{"formula": "Ag₂MnGeS₄", "sg": "I-42m, #121", "xc": "PBE", "remark": "not the ground state", "total magnetic moment per atom [μB per atom]": 0.62}
{"formula": "GeSi₂N₄", "sg": "P2₁/m, #11", "case": "+2% biaxial strain in the (001) plane", "xc": "HSE06@PBE", "calculated electronic band gap [eV]": 5.15}